{"formula": "wurtzite AlAs", "sg": "P63mc", "case": "on the lattice of GaAs", "xc": "PBE+D3(BJ)", "calculated band gap E_g [eV]": 1.79, "observed": "unstrained AlAs (F-43m): band gap 2.16 eV (298 K)"}
{"formula": "CdMgSe₂", "sg": "R-3m", "xc": "PBEsol", "K_0 [GPa]": 68}
{"formula": "Ga₃InSe₂S₂", "sg": "P3m1", "xc": "PET-OMat-S+D3(BJ) (machine-learned potential)", "C44 [GPa]": 10.21, "Poisson's ratio (Hill)": 0.251}
{"formula": "Ni₂NbZr", "sg": "Pm", "case": "-3.6% axial strain in the [010] direction", "xc": "PBEsol", "atomic volume [Å3/atom]": 15.1}
{"formula": "Mn₂Au₂AsSb", "sg": "P4mm", "xc": "r2SCAN", "electronic density of states near the Fermi level (within about 0.2 eV) [states/eV per atom]": 0.375, "DOS spin polarization near E_F [%]": 5.41, "maximum local spin moment [Bohr magnetons]": 3.950}
{"formula": "TaTmEu₂O₆", "sg": "Fm-3m", "xc": "PBE+U", "formation energy [eV per atom]": -3.56}
{"formula": "nickeline (NiAs)", "case": "under 2.5 GPa pressure", "xc": "PET-MAD-S 1.6 (machine-learned potential)", "remark": "without LO-TO splitting", "ω_max(Γ) [1/cm]": 306}
{"formula": "SnPbTe₂", "sg": "Pmma", "case": "-1% isotropic strain within the (001) plane", "xc": "PET-OMat-S (machine-learned potential)", "atomic volume [Å3/atom]": 34.5}
{"formula": "Ti₄GeSi₇", "sg": "C2", "case": "under +3.6% shear between [001] and [010]", "xc": "rSCAN", "electronic density of states near the Fermi level (within about 0.4 eV) [states/eV per atom]": 0.341}
{"formula": "Na5Cl4Br", "sg": "R-3m", "case": "-2.25% biaxial strain in the (0001) plane", "xc": "PBEsol0", "calculated E_g^dir [eV]": 6.077}
{"formula": "HgSnS2", "sg": "R3m", "xc": "AM05", "remark": "doubtful", "orientationally averaged effective hole mass (harmonic average) [mₑ]": 0.780}
{"formula": "FeCoNi2", "sg": "Pmmm", "xc": "PBEsol", "maximum first-shell bond length around nickel [angstrom]": 2.486}